{"compound": "YNiZn", "space_group": "P-62m", "method": "r²SCAN", "calculated band gap [eV]": 0.00}